{"formula": "trigonal ordered In0.25Ga0.75Se", "sg": "P3m1", "xc": "r2SCAN+D3(BJ)", "remark": "doubtful: it includes the strain energy of another functional's geometry", "formation energy [eV/atom]": -0.66}
{"formula": "Ga2Te3", "sg": "Cc", "lab value": "Ga2Te3 (F-43m): formation enthalpy -199 kJ/mol (298 K, calorimetry)", "xc": "DFT (LDA)", "formation energy [eV/atom]": -0.25}
{"formula": "orthorhombic AlGaIn2P4", "sg": "Pmm2", "xc": "DFT (LDA)", "remark": "doubtful: it includes the strain energy of another functional's geometry", "formation energy [eV/atom]": -0.33}
{"formula": "orthorhombic Al2In2P3Sb", "sg": "Amm2", "xc": "RPBE", "remark": "doubtful: it includes the strain energy of another functional's geometry", "formation energy [eV/atom]": -0.30}
{"formula": "orthorhombic ordered Hf0.5Zr0.5Se2", "sg": "Pmmn", "xc": "DFT (LDA)", "remark": "doubtful: it includes the strain energy of another functional's geometry", "formation energy [eV/atom]": -1.06}
{"formula": "rhombohedral BaHfO2", "sg": "R3m", "xc": "DFT-PBEsol", "formation energy [eV/atom]": -2.36}
{"formula": "LuCoSi3", "sg": "Cmmm", "xc": "DFT-PBE", "formation energy [eV/atom]": -0.64}
{"formula": "trigonal CGeOSn", "sg": "P3m1", "xc": "MACE-MPA-0 (machine-learned potential)", "formation energy [eV/atom]": 0.05}